hydroxylated α-Al₂O₃(0001) surface with 15.3 bridging OH groups per nm², band of the antisymmetric Al-O stretch of OH bonded to three Al (mixed with the skeletal bend at Al bonded to six O; one mode per cell) at the reacting site after the step O-SiMe3* + AlMe3 → O-AlMe2* + SiMe4 (earlier: SiMe3(NMe2) binds at O-H and loses NMe2 as HNMe2), cell area 1.4 nm² by DFT-PBEsol (remark: such values missed their lab check in r2SCAN+rVV10; the product may have lower forms; less sure, as it couples to atoms that were held) => harmonic frequency 622 cm-1
Hf1 O4 Zr1 [Pc], Si_Hf–Sc_Hf center, polar orthorhombic phase, Hf and Zr in alternate (001) planes, charge -1, C1 symmetry, local vibrational mode: the 3rd highest of 3 by PBEsol at r2SCAN's lattice (remark: its lab check passed, but had no case like this; the structure may be metastable in r2SCAN; may lie within the host's longitudinal optical band) => harmonic vibrational frequency 775 cm-1
dehydrated surface of amorphous SiO₂ with strained, exposed silicon sites and free OH groups at 1.4 nm⁻², band of the symmetric Si-C stretch of CH3 bonded to Si (mixed with the motion of the slab's own bonds; symmetric Si-O stretch of O bonded to two Si; one mode per cell) at the reacting site after the step O-H* + SiMe3(NMe2) → O-SiMe3* + HNMe2, cell area 1.5 nm² by r2SCAN+rVV10 (remark: such values missed their lab check in r2SCAN+rVV10; one small patch, and a learned potential made the glass; the product may have lower forms; less sure, as it couples to atoms that were held) => harmonic frequency 586 cm-1, harmonic wavenumber ν̃ of the deuterated analogue (D instead of H) 539 cm-1
m-ZrO₂, Ga_Zr–C_O center, charge +1, at a 3-fold site of O, C1 symmetry, local vibrational mode: the highest of 2 by HSE06 at r2SCAN's lattice (remark: its lab check passed, but had no case like this; the structure may be metastable in r2SCAN) => harmonic vibrational frequency 1048 cm-1
β-Si₃N₄(0001) functionalized with NH₂ at 6.0/nm² and NH at 6.0/nm², band of the N-H stretch of weakly hydrogen-bonded NH bonded to two Si (the lower in wavenumber of 2 such; one mode per cell) at the reacting site before the step N-HfCl3* + NH3 → N-HfCl2(NH2)* + HCl (earlier: HfCl4 binds at N-H and loses Cl as HCl), cell area 1.5 nm² by rev-vdW-DF2 (remark: such values missed their lab check in r2SCAN+rVV10) => harmonic frequency 3240 cm-1
hydroxylated monoclinic HfO2(-111), with 2.3 terminal OH and 2.3 bridging OH per nm², band of the Hf-O stretch of OH bonded to two Hf (mixed with the bend of OH bonded to two Hf; the higher in wavenumber of 2 such; one mode per cell) at the reacting site before the step O-H* + O-HfCl3* → (O)2HfCl2* + HCl (earlier: HfCl4 binds at O-H and loses Cl as HCl), 1.3 nm² cell by rev-vdW-DF2 (remark: such values missed their lab check in r2SCAN+rVV10; less sure, as it couples to atoms that were held) => harmonic frequency 592 cm-1
amorphous InGaZnO4 with 6.9 OH per nm², band of the Ga-O stretch of OH bonded to Ga (the higher in wavenumber of 2 such; one mode per cell) at the reacting site after the step O-ZrCl3* + H2O → O-ZrCl2(OH)* + HCl (earlier: ZrCl4 binds at O-H and loses Cl as HCl), 1.2 nm² cell by DFT-PBEsol (remark: such values missed their lab check in r2SCAN+rVV10; one small patch, and a learned potential made the glass; other bonds also changed, which the equation doesn't show; the product may have lower forms) => harmonic frequency 671 cm-1
clean 2×1-reconstructed Si(001) surface, band of the umbrella of CH3 bonded to Ge (one mode per cell) at the reacting site after the step GeH3CH3(g) → GeH2CH3* + H* (at the two atoms of one dimer (bare Si and bare Si)), cell area 2.4 nm² by DFT-PBEsol (remark: the product may have lower forms) => harmonic frequency 1195 cm-1
cubic Y₂O₃, N_O–Al_Y center, charge +4, C1 symmetry, local vibrational mode: the 3rd highest of 6 by RPBE at r2SCAN's lattice (remark: its lab check passed, but had no case like this) => harmonic vibrational frequency 814 cm-1
wurtzite GaN [P6₃mc], Si_Ga–Sc_Ga center, charge +1, C1 symmetry, local vibrational mode: the 3rd highest of 7, mainly a stretch of N-Si by HSE06 at r2SCAN's lattice (remark: may lie within the host's longitudinal optical band) => harmonic vibrational frequency 779 cm-1
hexagonal La₂O₃ [P3̄m1], N_O–Al_La center, charge +4, at a 4-fold site of O, C1 symmetry, local vibrational mode: the highest of 6 by RPBE at r2SCAN's lattice (remark: its lab check passed, but had no case like this) => harmonic vibrational frequency 1135 cm-1
ZnTe [F-43m], N on Te's site next to a vacancy of Te, charge +1, Cs symmetry, local vibrational mode: the highest of 6 found about its light atoms, mainly a stretch of Zn-N by RPBE at r2SCAN's lattice (remark: the structure may be metastable in r2SCAN; further local modes may be missing) => harmonic frequency calculated in the 64-atom host supercell with one k-point 556 cm-1
cubic GaAs, Zn_Ga–O_As center, charge 0, C3v symmetry, local vibrational mode: the 2nd highest of 2 by RPBE at r2SCAN's lattice (remark: may lie within the host's longitudinal optical band) => harmonic frequency calculated in the 64-atom host supercell with one k-point 282 cm-1
ruthenium(0001) carrying a quarter monolayer of oxygen in hcp hollows, (2×2), band of the rock of CH3 bonded to In (4 modes per cell) at the reacting site after the step InMe3 → InMe2* + Me*, cell area 1.0 nm² by rev-vdW-DF2 (remark: such values missed their lab check in r2SCAN+rVV10; the product may have lower forms) => mean harmonic wavenumber weighted by IR intensity 748 cm-1
uncovered (110) face of molybdenum, band of the bend of NH bonded to two Mo and N (the higher in wavenumber of 2 such; one mode per cell) at the reacting site after the step N2H4 → NHNH2* + H* (N2H4 dissociates at a bond to H), cell area 1.1 nm² by r2SCAN+rVV10 (remark: such values missed their lab check in r2SCAN+rVV10; the product may have lower forms) => harmonic frequency 1340 cm-1, harmonic wavenumber ν̃ of the deuterated analogue (D instead of H) 1044 cm-1
uncovered (111) face of iridium, band of the Ir-H stretch of IrH bonded to 9 Ir (one mode per cell) at the reacting site after the step Pt(MeCp)Me3 → C9H15Pt* + H* (Pt(MeCp)Me3 dissociates at a C-H bond of the ring's methyl), cell area 1.0 nm² by rev-vdW-DF2 (remark: such values missed their lab check in r2SCAN+rVV10; the product may have lower forms) => harmonic frequency 2113 cm-1